substitutional Co on Cu sites at the (101)[010] symmetric tilt grain boundary of θ-phase CuAl$_2$, A = 0.92 nm² per solute by DFT (PBEsol) (remark: not checked against measurements; a lower structure of the clean boundary exists) -> lowest segregation energy, referenced to a substitutional site in bulk CuAl$_2$ (negative values favour segregation) -0.19 eV